ZnCa2Ge3H2 in Pm, No. 6
functional: PET-OMat-S (machine-learned potential)
frequency of the lowest Γ-point optical mode (negative values denote imaginary frequencies): 73.51 1/cm